First-principles data

[PBEsol at r2SCAN's lattice] hexagonal La2O3, aluminum–yttrium complex (Al_La–Y_La), charge 0, C1 but nearly Cs symmetry: ⟨d(Al–O)⟩ over 4 O neighbors of the defect Al = 1.810 Å